In$_{4}$AsPSb$_{2}$ in Pc, no. 7, 2:2 superlattice
functional: revTPSS
calculated bandgap: 0.0 eV

AsSbSe$_{2}$Te, 2D sheet, bilayer, 180° twist, Se on top of As
functional: PBE+D3(BJ)
remark: doubtful
EA: 4.8 eV

CuNi$_{2}$Co in P3m1, no. 156
functional: PET-OMat-S (machine-learned potential)
C$_{44}$: 57.40 GPa
ν$_{H}$: 0.322
v$_{L}$ (polycrystal): 5.651 km s⁻¹
polycrystalline shear wave velocity: 2.893 km s⁻¹
θ$_{D}$^el: 433.3 K

WMoO$_{6}$ in P4mm, no. 99, 1:1 superlattice
functional: DFT-r2SCAN
remark: doubtful
electron band mass: 0.26 mₑ